Crystal & Space group & Theory & Result \\
\hline
IrSc$_3$Ge$_3$ & Cmcm & r²SCAN & L* 73; CIELAB a* -2; CIE 1976 b* coordinate 3; chroma (C*$_{ab}$) 3 \\
AgPt$_2$IrBa$_8$ & P2/m & r²SCAN & number of electrons in occupied 5p states per Ba atom 6.0; occupied Ba 5p band center relative to the Fermi level -14.11 eV; number of electrons in occupied 5d states per Ir atom 8.9; occupied Ir 5d band center relative to the Fermi level -1.72 eV; number of electrons in occupied 5d states per Pt atom 9.5; occupied Pt 5d band center relative to the Fermi level -2.85 eV \\
CsK2Ag3Bi2 & R-3m & r2SCAN+rVV10 & valence-band separation E$_{v1}$ − E$_{v2}$ 0.00 eV \\
Rh4Ge3Si & Pm & r²SCAN & L* 76; CIELAB a* -3; CIE 1976 b* coordinate 0.00; chroma (C*$_{ab}$) 3 \\